DFT results

Q: What does HSE06 give for a vacancy of Ti in anatase TiO2 [I41/amd] (net spin 1 μB at charge -3 and 0 μB at charge -4) (remark: one charge is never the lowest (negative U); such values missed their lab check)?
A: The effective phonon frequency ħΩ for charge state -3 in the -3/-4 configuration coordinate diagram is 42 meV, the reorganization energy in charge state -4, from the optimized geometry of charge state -3 is 1.65 eV, the mean number of phonons emitted (Huang–Rhys factor) on relaxing in charge state -4 from the charge -3 geometry is 30, the effective phonon frequency ħΩ for charge state -4 in the -3/-4 configuration coordinate diagram is 51 meV and the free-to-bound emission linewidth at 0 K (electron capture in charge state -3) is 0.69 eV.

Task: estimate the HSE06 result for Li on Ga's site next to O on N's site in wurtzite GaN [P63mc] (net spin 2 μB at charge +1 and 1 μB at charge 0) (remark: such values missed their lab check).
Answer: effective phonon frequency ħΩ for charge state +1 in the +1/0 configuration coordinate diagram 33 meV, reorganization energy in charge state 0, from the optimized geometry of charge state +1 0.64 eV, mean number of phonons emitted (Huang–Rhys factor) on relaxing in charge state 0 from the charge +1 geometry 13 and effective phonon frequency ħΩ for charge state 0 in the +1/0 configuration coordinate diagram 43 meV

Q: What does r2SCAN give for Ga on Zn's site next to a vacancy of O in wurtzite ZnO [P63mc] (net spin 1 μB at charge +2 and 0 μB at charge +1) (remark: one charge is never the lowest (negative U); the pair isn't bound at some charges; one charge would lose its carrier to a band; such values missed their lab check)?
A: The effective phonon frequency ħΩ for charge state +2 in the +2/+1 configuration coordinate diagram is 12 meV, the reorganization energy in charge state +1, from the optimized geometry of charge state +2 is 0.99 eV, the mean number of phonons emitted (Huang–Rhys factor) on relaxing in charge state +1 from the charge +2 geometry is 50 and the effective phonon frequency ħΩ for charge state +1 in the +2/+1 configuration coordinate diagram is 17 meV.

Q: What does r2SCAN give for Ga on As's site in zinc-blende GaAs [F-43m] (net spin 3 μB at charge +1 and 2 μB at charge 0) (remark: the spin is unsure; one charge would lose its carrier to a band; such values missed their lab check)?
A: The effective phonon frequency ħΩ for charge state +1 in the +1/0 configuration coordinate diagram is 15 meV, the reorganization energy in charge state 0, from the optimized geometry of charge state +1 is 0.22 eV, the mean number of phonons emitted (Huang–Rhys factor) on relaxing in charge state 0 from the charge +1 geometry is 11, the effective phonon frequency ħΩ for charge state 0 in the +1/0 configuration coordinate diagram is 19 meV and the free-to-bound emission linewidth at 0 K (electron capture in charge state +1) is 0.16 eV.

Q: What does r2SCAN give for Mg incorporated on the Hf sublattice adjacent to a H interstitial defect in m-hafnium oxide (total spin moment of 0 μB in the +1 charge state and 1 μB in the 0 charge state) (remark: one charge is never the lowest (negative U); one vibration describes it poorly; such values missed their lab check)?
A: The effective phonon frequency ħΩ for charge state +1 in the +1/0 configuration coordinate diagram is 70 meV, the mean number of phonons emitted (Huang–Rhys factor) on relaxing in charge state 0 from the charge +1 geometry is 150 and the effective phonon frequency ħΩ for charge state 0 in the +1/0 configuration coordinate diagram is 24 meV.